DFT results

r²SCAN+rVV10 predicts that MoAg (R-3m) (on the lattice of MoCu) has an electronic DOS in a window of about ±0.2 eV centered on the Fermi energy of 0.619 states/eV per atom and an average Fermi velocity of 7.057 10⁵ m/s. BLYP predicts that TiPdPt2Si3Ge (Pm) (-2.25% uniaxial strain along [001]) has an electronic DOS in a window of about ±0.2 eV centered on the Fermi energy of 0.504 states/eV per atom. PET-MAD-S 1.6 (machine-learned potential) predicts that ordered Sn0.25Si0.25Ge0.5 (P-4m2) (+2% biaxial strain in the (001) plane) has a strain-induced change in total energy of 6.207 meV/atom and an average in-plane normal stress (+ tensile, − compressive) of 1.925 GPa. HSE06@PBE predicts that HfSiC2 (P63mc) (+1.6% biaxial strain in the (0001) plane, other dimensions held) has a calculated Eg^dir of 1.958 eV.